Simulation summary

According to r2SCAN+rVV10, tricarbonyl(cycloheptatriene)molybdenum adsorbed on a full inhibitor layer of acetylacetone (enol) (bound by Hacac → C5H7O2* + ½ H2; 3.3 per nm²) on clean (110) facet of Mo (1.54 nm² cell) has a shortest distance from the molecule's H to an inhibitor's H of 2.10 Å, a height of the precursor's Mo above the undisturbed layer's top heavy atom of 3.2 Å and a net Bader charge of the adsorbed molecule of -0.05 e.